DFT results

PBEsol gives Sb2WO6 in Aea2 (+2% biaxial strain in the (010) plane, other dimensions held) (remark: doubtful) an effective mass of electrons of 2.03 m_e.
PET-MAD-S 1.6 (machine-learned potential) gives La5Sb3 in P6_3/mcm (remark: without LO-TO splitting) a highest Γ-point phonon frequency of 131 cm⁻¹.